Simulation summary

Mo3AsP2 (space group R32, No. 155)
functional: hybrid DFT (HSE06)
remark: doubtful: it includes the strain energy of another functional's geometry
alloy formation enthalpy from the P-6m2 parent compounds MoP and MoAs: 19.96 meV per atom